DFT results

r2SCAN run on amorphous In-Ga oxide (In:Ga = 1:1), In atom (bonded to 5 O; 3.58 Å from the defect) at an O vacancy (charge 0; the missing O was bonded to 1 In and 2 Ga; nearest metals Ga at 1.5 Å, Ga at 1.7 Å, In at 2.3 Å, In at 3.5 Å and In at 3.6 Å) (remark: such values missed their lab check, which had only other elements; a learned potential made the glass) finished: quadrupole coupling constant C_Q of ¹¹⁵In = 398 MHz, quadrupolar asymmetry parameter ηQ = 0.07
r2SCAN+rVV10 run on initially bare tetragonal SrTiO3(001), SrO-ended, after replacing 5.0 O per nm² by 2 F each, 1.21 nm² cell (remark: a rebuilt layer, which a real surface needn't reach) finished: highest occupied state of the slab's upper half relative to the vacuum level = -5.64 eV, conduction band minimum of the slab's upper half relative to vacuum = -3.30 eV
DD-PBE0 + transition-state theory with r2SCAN prefactors run on interstitial H in non-crystalline In-W oxide of metal ratio In:W = 5:1, 165-atom sample no. 6 (remark: a learned potential made the glass; the activation energy is too high, to judge by measurements on In-Ga-Zn oxides) finished: log₁₀(D / cm² s⁻¹) in charge state +1 at 100 °C = -20.0, log₁₀(D / cm² s⁻¹) in charge state +1 at 200 °C = -15.7, log₁₀(D / cm² s⁻¹) in charge state +1 at 300 °C = -13.0, log₁₀(D / cm² s⁻¹) in charge state +1 at 400 °C = -11.0
rev-vdW-DF2 run on Sb_4 cluster supported on a MoTe2 monolayer, lowest form found, unreacted with the surface (remark: the same calculation in r2SCAN+rVV10 missed its lab check) finished: Eb/n relative to isolated adatoms (positive = attractive) = 1.99 eV, detachment energy of one atom to an isolated adatom = 3.26 eV, binding energy per atom relative to free atoms (positive = bound) = 2.56 eV, energy cost of dividing into two surface-bound clusters with 2 and 2 atoms = 2.85 eV
r2SCAN+rVV10 on rev-vdW-DF2 geometries run on bare rutile TiO2(110), ordered monolayer of the phosphonic acid C12H11O3P (R-PO(OH)2 → RPO3H* + H*, R = biphenyl-4-yl, H* on a surface anion), 3.49 molecules per nm², 2 per cell (remark: this kind of calculation missed its lab check; sensitive to the slab's thickness; such changes were mostly too negative; protons moved, so the layer isn't quite the equation's product) finished: coating-induced vacuum level shift without band bending = -1.82 eV
rev-vdW-DF2 run on bare (0001)-oriented Ru, band of the C-H stretch of CH bonded to two C and Ru (the lower in wavenumber of 2 such; 4 modes per cell) at the reacting site after the step RuCp2 → Ru(C5H5)* + C5H5*, 1.0 nm² cell (remark: not checked against measurements; the product may have lower forms) finished: out-of-plane IR intensity per cell = 1.1 km/mol
r2SCAN run on amorphous Ga-Zn oxide (Ga:Zn = 2:1), Ga atom (bonded to 4 O; 3.23 Å from the defect) at an O vacancy with one H 3.6 Å away (charge -1; as H on metal; the missing O was bonded to 2 Ga and 1 Zn; the metals nearest to the vacant site are Ga at 1.5 Å, Ga at 1.6 Å, Zn at 2.1 Å, Ga at 3.2 Å and Ga at 3.2 Å) (remark: such values missed their lab check; a learned potential made the glass; metals trap two of the electrons; includes a lasting rearrangement of the glass) finished: ⁷¹Ga quadrupolar coupling constant C_Q = 16.8 MHz, quadrupolar asymmetry parameter ηQ = 0.39
PBEsol ΔSCF on r2SCAN+rVV10 geometries run on (101) facet of SiO2 in the α-cristobalite phase capped with 4.9 F per nm², O atom (bonded to C and Al, and to Si of the surface) of intact adsorbed AlMe2(OiPr), coverage 0.61 per nm² (remark: its lab check passed, but had no case like this) finished: BE(O 1s) relative to E_vac of the surface prior to adsorption (single-line experimental calibration) = 539.56 eV, O 1s chemical shift referenced to the substrate's own O 1s line = 0.63 eV
r2SCAN run on Ir (space group Fm-3m, #225), free-standing 3.11 nm thick (111) film, 14 atomic layers, 300 K, current along [10-1], by projection on atomic spheres finished: relative surface-state contribution to the ballistic conductance (states with over 75% weight within 5 Å of the surface) = 3 %
HSE06 run on sapphire (Al2O3), Si-Cl pair (Si_Al–Cl_O), charge -1, spin 1/2, about C1 symmetry, nucleus: O with 1 Si at 1.87 Å and 3 Al at 1.88 to 1.95 Å, 1.87 Å from the atom with the most spin finished: isotropic hyperfine interaction with the oxygen-17 nucleus = -24.2 MHz, anisotropic ¹⁷O hyperfine coupling constant b (A∥ = a + 2b) = -6.31 MHz, quadrupolar coupling constant χ of oxygen-17 = -1.84 MHz, electric field gradient asymmetry parameter = 0.82, net unpaired spin inside the atomic Voronoi polyhedron = 0.045 electrons, site-projected net spin of s character (PAW sphere) = 0.003 electrons
PBEsol on r2SCAN+rVV10 geometries run on slab model of the orthorhombic Pca21 ZrO2 (100) surface (free-standing, 6 cation layers), polar axis c, 1×2 cell, bare, doped with 1 Ta for Zr and 1 N for O per 51 Å² cell, dopants in the outermost cation layer (remark: not checked against measurements) finished: incorporation energy of Ta from monoclinic TaON, with monoclinic ZrO2 as by-product = 0.002 eV per Ta, dopant-induced shift in the vacuum-level step ΔE_vac (dopant side minus far side) = -0.26 eV
LAK on r2SCAN geometries run on amorphous In-Ga mixed oxide with a molar In-to-Ga ratio of 1:5, O atom (bonded to 1 In and 2 Ga; 3.68 Å from the defect) at an O vacancy (charge 0; the missing O was bonded to 3 Ga; nearest metals Ga at 1.5 Å, Ga at 2.0 Å, Ga at 2.1 Å, In at 3.5 Å and Ga at 3.7 Å) (remark: such values missed their lab check; a learned potential made the glass) finished: ¹⁷O quadrupole coupling C_Q (eQV_zz/h) = 4.97 MHz
HSE06 run on BN (space group F-43m), S on N's site next to a vacancy of B, charge -1, spin 1/2, about C3v symmetry, nucleus: N with 4 B at 1.55 to 1.60 Å, 4.81 Å from the atom with the most spin, mean of 3 alike finished: smallest-magnitude principal value of the ¹⁴N hyperfine tensor = 2.60 MHz, ¹⁴N principal hyperfine coupling constant (middle by magnitude) = 2.62 MHz, largest-magnitude principal value of the ¹⁴N hyperfine tensor = 5.00 MHz, core spin-polarisation contribution to the ¹⁴N Fermi contact term = -0.67 MHz
r2SCAN molecular dynamics run on chlorinated monoclinic HfO2(-111), with 2.3 terminal Cl and 6.9 bridging Cl per nm², recoil ejection of O from the surface, kick 25° from the outward normal at a random open azimuth to the O atom, which has 3 O-Hf bonds to the surface and lies 2.20 Å below the highest atom, 1.31 nm² cell at 0 K, one trajectory after a recoil of 11.75 eV finished: potential energy change at 70.94 fs = 10.19 eV, potential energy change at 87.39 fs = 10.24 eV, potential energy change at 104.11 fs = 10.25 eV
rev-vdW-DF2 on r2SCAN+rVV10 geometries run on one N2 molecule on free-standing monolayer 1H-MoS2 with two S vacancies, one in each face and as close as they can be (remark: r2SCAN+rVV10 missed its lab check on the few such cases measured; one such state, which may not be the lowest) finished: energy with respect to the free gas in the chemisorbed configuration = -2.33 eV
DD-r2SCAN run on rock salt MgO, Fe replacing Mg, net spin 4 μB at charge +2 and 5 μB at charge +1 (remark: such values missed their lab check) finished: vertical emission energy for radiative capture of an electron by the defect in charge state +2 = 6.49 eV, vertical photoionization energy for hole emission from charge state +2 = 2.14 eV
HSE06-D3(BJ)//r2SCAN+rVV10 run on (01-12) InF3 surface, reaction In* + NMe3(g) → In(NMe3)* at a top In atom (originally bonded to 6 F), 1.17 nm² cell (remark: not checked against measurements; a state may be metastable) finished: ΔE_rxn for the ligand-uptake step = -1.16 eV
HSE06 run on CH on Se's site in free-standing monolayer 1T-HfSe2 (remark: a charge is only barely stable) finished: stable charge state at midgap Fermi level = -1 e, most positive stable charge state = 1 e, lowest accessible stable charge state q = -1 e
PBEsol run on Al3Ti (space group I4/mmm, #139), antisite disorder, D022 structure, long-range order parameter 0.75, where 1 is ordered and 0 random, begun with parallel moments (remark: relaxed without spin) finished: shortest Ti–Ti distance = 2.73 angstrom, minimum Ti–Al nearest-neighbor distance = 2.64 angstrom, shortest Al–Al distance = 2.68 angstrom
PBEsol on HSE06 geometries run on hexagonal GaN, N-Mn pair (N_i–Mn_Ga), charge +1, spin 2, about Cs symmetry, nucleus: Ga with 4 N at 1.94 to 1.97 Å, 3.16 Å from the atom with the most spin, mean of 2 alike (remark: a state with opposed spins is lower; not HSE06's ground state) finished: net unpaired spin inside the atomic Voronoi polyhedron = 0.009 electrons
r2SCAN run on Si (space group Fd-3m, #227), interstitial Zr at the 90° Shockley partial, Burgers vector 1/6⟨112⟩, line along ⟨110⟩, glide plane (111), core structure: glide set, with the double-period reconstruction, one defect per 15.4 Å of line (remark: this method missed its lab check) finished: Eb to the dislocation (Eb > 0 attractive), EF − E_VBM = 0.07 eV = 0.96 eV, Eb to the dislocation (Eb > 0 attractive), EF − E_VBM = 0.59 eV = 1.17 eV
r2SCAN+rVV10 run on initially bare Cu2O(111), after adsorbing 2.4 HCl per nm², 1.24 nm² cell (remark: a rebuilt layer, which a real surface needn't reach; from a provisional projection) finished: average H–O ICOHP of added H bonded to 1 O = -9.21 eV, average H–O ICOBI of added H atoms coordinated to 1 O = 0.77
HSE06 on r2SCAN geometries run on amorphous In-Zn mixed oxide with a molar In-to-Zn ratio of 2:1, Zn atom (neighbours O at 1.92, 1.94 and 2.02 Å; H at 1.62 Å; nearest metal Zn at 2.61 Å; 1.62 Å from the defect) at interstitial H (charge -1; as H on metal; nearest metals Zn at 1.6 Å, Zn at 1.7 Å, In at 2.9 Å, In at 3.3 Å and Zn at 3.6 Å) (remark: such values missed their lab check; a learned potential made the glass; usually not the lowest form at this charge; includes a lasting rearrangement of the glass) finished: C_Q (e²qQ/h) of ⁶⁷Zn = 14.2 MHz, quadrupolar asymmetry parameter ηQ = 0.43
RPBE on rescaled PBEsol geometries run on WSi2, step along [1-11] on the (110) surface, C11b structure, unreconstructed, one layer high, from the vicinal (4 3 -1) surface with terraces 13.7 Å wide, second lowest-energy edge termination in PBEsol at midway chemical potentials, whose least coordinated atom is Si with 5 neighbours, with 1 more Si atom per period than the crystal and its terraces would have (remark: such dipoles came out smaller than the few measured ones) finished: electric dipole moment of one repeat length of step (positive for work function change ΔΦ < 0) = -0.536 D
TASK on r2SCAN geometries run on GaAlAs2 in the P-4m2 structure with 6.25% substitution of Al by C (6.8×10²⁰ cm⁻³), ordered alloy, periodic array of neutral dopants, at the undoped r2SCAN lattice, no spin-orbit coupling (remark: not checked against measurements) finished: theoretical average minority-spin in-gap impurity band energy relative to the VBM = 1.67 eV, theoretical bottom of the dopant-induced minority-spin band in the bandgap, referenced to the top of the valence band = 1.39 eV, theoretical energy above Ev of the top of the minority-spin impurity band in the band gap = 1.76 eV, occupation of the minority-spin impurity band in the band gap = 2 %, C contribution to the minority-spin impurity band in the band gap = 22 %, contribution from the neighbours of C to the impurity band in the band gap (minority spin) = 38 %
harmonic transition-state theory on rev-vdW-DF2 run on reaction Rh(C2H4)2(Cp)* → Rh(C2H4)2* + (Cp)* on Rh(211) precovered with 7.3 CO per nm², 1.78 nm² cell (remark: this method missed its lab check on clean surfaces' barriers; an adsorbate's ring lies on the surface, and has nearly left its metal; an adsorbed state may be short-lived; only an estimate, as no saddle converged; may be too fast, as any rise to the separated fragments isn't counted) finished: log10(k1/s⁻¹), forward step, T = 200 °C = 13.0, log10(k1/s⁻¹), forward step, T = 300 °C = 13.1, log10(k1/s⁻¹), forward step, T = 400 °C = 13.1
r2SCAN+rVV10 run on 4H-SiC(0001) with a full H monolayer on the surface Si atoms, after 1.0 nm⁻² of the H have been replaced by Br, 0.98 nm² cell (remark: from a provisional projection; on the hexagonally stacked one of this polytype's two terraces) finished: initial-state average ICOHP of the back bonds to C left unbroken, for surface Si that gains 1 added Br neighbors = -7.02 eV, final-state average ICOHP of the unbroken back bonds to C of surface Si atoms having 1 added Br neighbours = -7.20 eV
r2SCAN molecular dynamics run on clean Cu(111) surface after addition of 1.5 S/nm², recoil ejection of CuS from the surface, kick along the outward normal to the group CuS as a whole with ligands that it shared with its neighbours, which has 9 Cu-Cu and 2 S-Cu bonds to the surface and whose Cu lies 1.60 Å below the highest atom, 0.66 nm² cell at 0 K, one trajectory after a recoil of 9.019 eV finished: z(13.61 fs) − z(0) for CuS = 0.570 angstrom, z(26.54 fs) − z(0) for CuS = 1.06 angstrom, z(39.99 fs) − z(0) for CuS = 1.53 angstrom, z(57.45 fs) − z(0) for CuS = 2.06 angstrom, z(74.33 fs) − z(0) for CuS = 2.52 angstrom, z(95.02 fs) − z(0) for CuS = 3.00 angstrom
r2SCAN+rVV10 run on free-standing α-Ga2O3 in the corundum structure (R-3c, (10-10) slab, thickness = 9 cation layers), indexed on a 5.0 × 5.0 × 13.4 Å cell, bare (remark: not checked against measurements) finished: mean cation–O bond length for 2-coordinate O at the surface = 1.83 angstrom, mean Bader charge of 2-coordinate oxygen at the surface = -1.23 e, mean cation–O bond length for 3-coordinate O at the surface = 1.96 angstrom, mean Bader charge of 3-coordinate oxygen at the surface = -1.23 e, mean cation–O bond length for 4-coordinate O at the surface = 1.98 angstrom, mean Bader charge of 4-coordinate oxygen at the surface = -1.33 e
PBEsol run on rock-salt SrO with 2 Be for Sr in 16 formula units, one quasi-random cell, stress-free, space group P-1, pseudocubic axes a ≤ b ≤ c, single domain at 0 K and fixed strain (remark: not checked against measurements) finished: differential permittivity along c averaged over fields from −1 to +1 MV/cm = 16.5, induced dipole moment per unit volume along c in a 1 MV/cm field = 1.37 μC/cm², energy stored per unit volume in a 1 MV/cm field parallel to c = 0.69 J/cm³
r2SCAN run on amorphous In-Ga mixed oxide with a molar In-to-Ga ratio of 3:1, In atom (bonded to 6 O; 3.41 Å from the defect) at an O vacancy with one H 3.7 Å away (charge -1; as H on metal; the missing O was bonded to 2 In and 1 Ga; the metals nearest to the vacant site are In at 2.0 Å, In at 2.0 Å, In at 3.4 Å, In at 3.4 Å and In at 3.5 Å) (remark: not checked against measurements; a learned potential made the glass; metals trap two of the electrons, and in HSE06 such forms are almost never as stable as charge +1; without the cell's charged background, about 0.2 eV higher per unit of positive charge; with the core hole its sign may differ) finished: initial-state contribution to the In 1s binding energy shift from the average over In atoms in the defect-free film = -0.11 eV, change in the atom's initial-state In 1s binding energy on introducing the defect = -0.25 eV
r2SCAN+rVV10 run on one Ne atom on free-standing monolayer h-BN with a 16-atom hole (four rings, fused as in pyrene) whose 10 rim atoms each carry one H, the relaxed defect's two sides differ, and one is called the upper (remark: r2SCAN+rVV10 missed its lab check on the few such cases measured) finished: adsorption energy (in its physisorption well on the way in from above, negative if bound) = -0.065 eV